Calculations on ordered NaIn0.5Al0.5Te2 in I-4 with r2SCAN+rVV10 yield an ionisation energy of a hydrogen-like donor of 55.6 meV, an orbit radius of a donor electron in the hydrogenic model of 15.5 Å and an ε_static (point-charge screening) of 8.4.
With r2SCAN, we obtain for Zn3TeS2 in Cc an ionisation energy of a hydrogen-like donor of 25.6 meV, an orbit radius of a donor electron in the hydrogenic model of 29.2 Å and an ε_static (point-charge screening) of 9.6.